First-principles data

GFN1-xTB (tight binding) run on HfSi₂N₄ (I4̄2d, #122) (remark: doubtful: it relaxed to a cell whose proportions differ from the given one's by over 8%) finished: V/N = 12 A^3/atom